At the GLLB-SC level, SrCaS2 [R-3m] shows a directionally averaged hole effective mass (harmonic mean) of 0.642 m_0.

According to HSE06, AlAsO<sub>4</sub> [Cmcm, no. 63] has a calculated energy gap of 5.03 eV.

At the r2SCAN level, full-Heusler TiPd<sub>2</sub>Sn shows a frequency of the lowest Γ-point optical mode (negative values denote imaginary frequencies) of 88.03 cm⁻¹.

According to r2SCAN, A15 Mo3Sn [Pm-3n] (+1.6% biaxial strain in the (110) plane) has a ρ of 10.03 g/cm^3, an average nearest-neighbor distance of 2.627 Å, a minimum distance from Sn to its nearest neighbors of 2.829 Å, a maximum distance from Sn to its first-shell neighbors of 2.884 Å and a lattice strain perpendicular to the (110) planes of -1.286 %.

According to r²SCAN+D3(BJ), BiSbSTeSe [Cm, no. 8] has a directionally averaged hole effective mass (harmonic mean) of 0.458 m_0, a maximum zone-centre vibrational frequency of the computational cell of 235.7 cm⁻¹ and a BiSbSTe<sub>2</sub>–BiSbSSe<sub>2</sub> mixing energy (Cm endmembers as reference) of -9.282 meV/atom.

According to MACE-MPA-0 (machine-learned potential), Pt<sub>2</sub>Co<sub>3</sub> [R-3m, no. 166] (at the lattice parameters of Pt<sub>2</sub>Cu<sub>3</sub>) has a frequency of the lowest Γ-point optical mode (negative values denote imaginary frequencies) of 51.62 cm⁻¹.

At the PET-OMAD-S (machine-learned potential) level, Pb2Ge7Si [Imm2] shows a polycrystalline shear modulus in the Voigt-Reuss-Hill approximation of 26.42 GPa, a VRH Young's modulus of 67.92 GPa, a maximum zone-centre vibrational frequency of the computational cell of 342.5 cm⁻¹, a Poisson's ratio from the Hill-averaged bulk and shear moduli of 0.285, a longitudinal sound velocity v<sub>l</sub> (polycrystalline) of 3.784 km/s and a transverse elastic wave velocity in the polycrystal of 2.074 km/s.

According to HISS, Mg<sub>4</sub>Pt<sub>3</sub>AuAlGa [P1, no. 1] has a calculated energy gap of 0.00 eV.

According to BLYP, MgZn<sub>3</sub>Te<sub>4</sub> [P3m1, no. 156] has a volume of 32.7 Å³ per atom.

When unstrained GeSe2 (P21/c) is measured, the band gap is 2.5 eV (crystalline). According to r2SCAN, GeSe<sub>2</sub> [I-42d, no. 122] (under biaxial strain of +3% in the (110) plane, other dimensions fixed) has a calculated direct gap E<sub>g</sub>,dir of 2.190 eV.

At the PBEsol level, YIn<sub>3</sub>N<sub>4</sub> [P-43m, no. 215] (remark: doubtful) shows a static ε<sub>r</sub> of 13.2.

At the HISS+SOC level, CaAcGaO<sub>4</sub> [I4mm, no. 107] shows a calculated direct gap E<sub>g</sub>,dir of 5.663 eV.